| formula | case | functional | remark | shortest bond from adsorbate Cl to surface La [Å] | shortest bond from adsorbate Zr to surface F [Å] | largest change in Zr-Cl bond length on adsorption [Å] |
|---|---|---|---|---|---|---|
| ZrCl4 on fluorinated h-La2O3(0001) (15.0 F/nm²) | associative (non-dissociative) adsorption at 0.83 nm⁻² | r2SCAN+rVV10 | one of several forms of this termination; the surface is metastable, as it has a lower form; a bond of the surface opens | 2.96 | 2.13 | 0.288 |